First-principles data

Q: What does r2SCAN+rVV10 give for a shorted FeCAP made of (001)-oriented Pca21 HfO₂ and (111)-oriented, nitrogen-terminated HfN electrodes (8 cation planes thick, rock-salt HfN strained to fit the film, abrupt single-domain model, polarization counted from cubic fluorite, at the interface that the polarization points toward) (remark: not checked against measurements; the electrode is strained by up to 5.8%; an electrode reconstructed; the film reconstructed here)?
A: The 2D density of Hf_film–Hf_electrode contact pairs is 30.6 per nm², the shortest interatomic distance between hafnium in the film and hafnium in the electrode is 2.89 Å and the mean interatomic distance for film–electrode Hf···Hf contacts is 3.61 Å.